Calculated properties

DFT-r2SCAN gives Hf3Lu6N10 in C2/m, no. 12 a formation energy of -1.96 eV per atom. DFT-r2SCAN predicts that Co2Lu3Si3 in Cmcm, no. 63 (remark: the magnetic order is undecided) has a largest atomic moment of 1.01 μB, a magnetisation of 0.00 T, a size of the spin polarisation at Fermi level of 0.00 % and a lead of parallel spins over the best other order of -5 meV per magnetic atom. DFT-r2SCAN predicts that NiMnP in Pnma, no. 62 has a density of 6.72 g/cm³, an energy above competing phases of -60 meV/atom, a cohesive energy of 4.40 eV/atom and a states at Fermi level of 0.42 per eV per atom. r2SCAN+rVV10 gives a neutral S vacancy defect in Cd3Hg2SeS4 in I-4m2, no. 119 a change of the net moment by a vacancy of 0.00 μB. DFT-r2SCAN gives AuPtBa2C8 in P-6m2, no. 187 a net magnetic moment of 0.00 μB per atom. r2SCAN+rVV10 gives TlTbS2 in R-3m a density of 6.85 g/cm³ and an energy above competing phases of -29 meV/atom. DFT-r2SCAN gives a (001)-oriented Al3Ir4ZrCa surface in P4/mmm, no. 123 a work function of 2.69 eV. HSEsol predicts that Ga2Cu2Li4Cs4Se5S3 in C2, no. 5 has a calculated least direct gap of 2.76 eV and an energy above competing phases of 11 meV/atom. DFT-HSE06 gives Zn21K2Se22 in P-4m2, no. 115 a calculated least direct gap of 2.27 eV. a search for hops corrected in HSE06 (with a learned potential, which alone relaxed some or all structures) gives Dy2Ca3Ge3O12 garnet (ion: H, by: interstitial, directions: 3) a migration barrier for interstitial H in all three directions, by HSE06 of 0.84 eV. DFT-r2SCAN predicts that an interstitial C atom in Pd7Na in P63/mmc, no. 194 has a binding energy of one added C atom of -0.05 eV, a volume that one added C atom takes up of 8.7 Å³ and a change of the cell's net moment with one C atom added of -4.69 μB. DFT-r2SCAN gives Al3IrZr2 in R-3m, no. 166 a net magnetic moment of 0.00 μB per atom.